compound	system	functional	remark	mean initial-state O 1s binding-energy shift (relative to the same atoms without the defect) [eV]
low-density amorphous structure of InGaZnO<sub>4</sub> at 5.24 grams per cubic centimetre	12 O atoms (those within 4 Å of the defect) at an O vacancy (charge +2; the missing O was bonded to 1 In, 2 Ga and 1 Zn; nearest metals Ga at 1.9 Å, Ga at 2.0 Å, Zn at 2.1 Å, In at 2.5 Å and Zn at 3.7 Å)	r2SCAN meta-GGA	not checked against measurements; a learned potential made the glass; includes a lasting rearrangement of the glass; without the cell's charged background, about 0.2 eV higher per unit of positive charge	0.25